Simulation summary

As4 Ca2 Nb1 Ni3 in P-4m2, No. 115, neutral As vacancy defect (v_As) (site 3 of 3), 30-atom cell
functional: HISS
average DOS within approximately ±0.4 eV of the Fermi level: 0.356 states/eV per atom

Mo1 Nb4, slab model of the (110) surface, about 10 Å thick ({310} on the underlying cubic axes)
functional: DFT-HSE06
average DOS within approximately ±0.2 eV of the Fermi level: 0.777 states/eV per atom

Hf4 Mn1 Rh3 in P4/mmm, No. 123, Rh-site Pt (Pt_Rh) (next to 8 Hf and 6 Rh), 1 in 12
functional: rVV10
average DOS within approximately ±0.4 eV of the Fermi level: 0.728 states/eV per atom

TiPdAl in P63/mmc, (10-10) surface, 11.5 Å film
functional: DFT-r2SCAN
surface energy σ: 2.06 J m⁻²

Na3Mg2BiO6 in C2/m
functional: DFT-HSE06
theoretical electronic gap between occupied and empty levels: 3.572 eV

ordered In0.8Ga0.2P0.8As0.2(100) in Imm2, No. 44, 8.2 Å film
functional: DFT-r2SCAN
CBM depth below vacuum: 3.87 eV

Sc4Hf3TaN8 in R-3m, Mo substituting for Hf, 1 in 6
functional: r²SCAN+SOC
average DOS within approximately ±0.4 eV of the Fermi level: 0.259 states/eV per atom

hexagonal titanium diboride, Ti-site Zn (Zn_Ti), 1 in 8
functional: DFT (LDA)
average DOS within approximately ±0.4 eV of the Fermi level: 0.176 states/eV per atom

Ca1 Si1 Zn1 in P6_3/mmc, No. 194, neutral Si vacancy defect (v_Si), 24-atom cell, from the pure elements
functional: DFT-PBEsol
defect formation enthalpy ΔHf: 2.00 eV

O6 Ta1 Ti1 V1 in P4_2nm, No. 102, neutral O self-interstitial (O_i), 36-atom cell, from the pure elements
functional: DFT-PBEsol
defect formation enthalpy ΔHf: 0.20 eV

Pd3 Se1 Te3 in Cm, No. 8
functional: DFT-r2SCAN
bulk modulus K: 74 GPa

Cd2 Hg1 Te3(010) in Imm2, No. 44, 20.7 Å film
functional: DFT-HSE06
VBM depth below vacuum: 5.48 eV